Calculated properties

formula	space group	case	theory	result
Hg$_6$S$_2$TeSe$_3$	P1	-	PET-MAD-S 1.6 (machine-learned potential)	V/N 29.4 A^3/atom
Li$_2$O	P4$_2$/mnm	+1% (001) biaxial strain	PBEsol	frequency of the lowest Γ-point optical mode (negative values denote imaginary frequencies) 153.7 cm-1; lattice thermal conductivity perpendicular to the c axis at 300 K 15.58 W/m-K; κ$_L$ along the c axis at 300 K 27.04 W/m-K
SrZn$_2$GeSi	I4mm	-	MS-PBEl	electronic density of states near the Fermi level (within about 0.2 eV) 0.190 states/eV per atom
Zr$_2$N$_2$Te	P6$_3$/mmc	at 5 gigapascals	r2SCAN	ΔV/V -3.240 %